The etch step (*CH2)(*O)2SiF + HCl(g) → (*O)2SiClF + *CH3 (HCl breaking the Si-C back bond; CH2 in place of one of the site's O neighbours) on α-cristobalite SiO2(101) with 4.9 single Si-OH groups per nm² (surface unit cell of 1.63 nm²) was studied in HSE06-D3(BJ)//r2SCAN+rVV10 (remark: r2SCAN+rVV10 missed its lab check on barriers), where its activation barrier relative to the adsorbed state equals 2.40 eV, its energy of the TS referenced to the separated reactants equals 1.91 eV and its reverse activation energy equals 1.64 eV.
Within rev-vdW-DF2//r2SCAN+rVV10, the reaction SiHCl* → Si* + HCl(g) (elimination from an adsorbed fragment; the group's Cl leaves with one of its own H atoms) bridging neighbouring atoms of two dimers in one row (Si and Si) on otherwise H-covered Si(001)-2×1 (2.36 nm² cell) (remark: not checked against measurements; the reference surface relaxed to a lower form) is found to have a reaction barrier of 2.28 eV and a reverse activation energy from the adsorbed products of 0.41 eV.
Within optB88-vdW//r2SCAN+rVV10, the reaction RuO3(OH)* + H2 → (RuO3(OH)·H2)* (with its H-H bond parted) on amorphous HfO2 with 6.7 OH per nm², carrying the product of O-H* + RuO4 → O-RuO3(OH)* (1.19 nm² surface unit cell) (remark: not checked against measurements; one patch of a glass that a learned potential made) is found to have an activation energy from the adsorbed state of 0.25 eV, a transition-state energy referenced to the reactants at infinite separation of 0.10 eV and a reaction energy to the adsorbed products, relative to the separated reactants of -3.01 eV.
Within r2SCAN+rVV10, the etch step (*N)2(*NH)Si(NH2) + H2O(g) → (*N)2Si(NH2)(OH)···*NH2 (H2O adding across the Si-N back bond (to *NH)) on β-phase Si3N4(0001) with mixed surface termination, 6.0 NH2 plus 6.0 NH per nm² (surface unit cell of 1.50 nm²) (remark: this method missed its lab check on barriers) is found to have an activation barrier relative to the adsorbed state of 1.90 eV, an energy of the TS referenced to the separated reactants of 1.45 eV and a reverse activation energy of 0.55 eV.
The reaction O-H* + Hf(NMe2)4 → O-Hf(NMe2)3* + HNMe2 (Hf(NMe2)4 = tetrakis(dimethylamido)hafnium) on amorphous TiO2 with 4.1 OH per nm² (1.46 nm² cell) was studied in optB88-vdW//r2SCAN+rVV10 (remark: r2SCAN+rVV10 missed its lab check on barriers; one patch of a glass that a learned potential made), where its activation energy from the adsorbed state equals 0.19 eV and its transition-state energy referenced to the reactants at infinite separation equals -2.17 eV.
The etch step (*Ge)2(*SiH)GeH + HF(g) + HF(g) → (*Ge)2(*SiH)GeF + HF(g) + H2(g) (HF replacing H, with a second HF as the proton's relay) on H-terminated Si0.5Ge0.5(100)-(2×1) surface with one H per dimer atom (surface unit cell of 1.22 nm²) was studied in rev-vdW-DF2//r2SCAN+rVV10 (remark: r2SCAN+rVV10 missed its lab check on barriers; one random arrangement of the alloy), where its activation barrier relative to the adsorbed state equals 0.88 eV, its energy of the TS referenced to the separated reactants equals 0.37 eV and its barrier for the reverse step, starting from an intermediate equals 1.32 eV.
The reaction N-H* + Ru(EtCp)(NC4H4) → N-Ru(EtCp)* + pyrrole (Ru(EtCp)(NC4H4) = (ethylcyclopentadienyl)(pyrrolyl)ruthenium) on AlN(0001) with three NH2 and one NH3 per four surface Al atoms (1.00 nm² surface unit cell) was studied in rev-vdW-DF2//r2SCAN+rVV10 (remark: r2SCAN+rVV10 missed its lab check on barriers; a higher saddle may lie on the way; other bonds change too; the polar slab has an unscreened field), where its activation energy from the adsorbed state equals 2.16 eV and its transition-state energy referenced to the reactants at infinite separation equals 1.45 eV.
The reaction SiH3Cl(g) → SiH3* + Cl* (dissociative adsorption) at the two atoms of one dimer (bare Ge and bare Ge) on H/Ge(001)-(2×1), H-covered everywhere but the reaction site (surface cell area 2.56 nm²) was studied in HSE06-D3(BJ)//r2SCAN+rVV10 (remark: r2SCAN+rVV10 missed its lab check on barriers), where its activation barrier relative to the adsorbed state equals 0.38 eV, its apparent barrier referenced to separated reactants equals -0.10 eV, its reverse activation energy equals 1.65 eV and its maximum uphill energy along the reaction pathway, from any state to any later one equals 0.38 eV.
Within r2SCAN+rVV10, the reaction Ru(dmbd)(CO)3 → Ru(CO)3* + dmbd* (Ru(dmbd)(CO)3 = tricarbonyl(2,3-dimethylbutadiene)ruthenium) at a full inhibitor layer of butanethiol (bound by BuSH → C4H9S* + ½ H2; 5.6 per nm²), less one molecule per cell, on clean TiN(100) (1.78 nm² surface unit cell) (remark: not checked against measurements; from a constrained structure, not a true saddle; its electronic state is in doubt; the inhibitors move aside, over an unknown barrier; the reference layer relaxed to a lower form) is found to have an activation energy from the adsorbed state of 4.78 eV.
Within HSE06-D3(BJ)//r2SCAN+rVV10, the reaction PH2(tBu) → PH(tBu)* + H* (PH2(tBu) = (tert-butyl)phosphine) on non-crystalline Al2O3 with 7.2 surface OH groups per square nanometer (1.11 nm² surface unit cell) (remark: r2SCAN+rVV10 missed its lab check on barriers; one patch of a glass that a learned potential made; the slab has a lower form) is found to have an activation energy from the adsorbed state of 2.60 eV and a transition-state energy referenced to the reactants at infinite separation of 1.53 eV.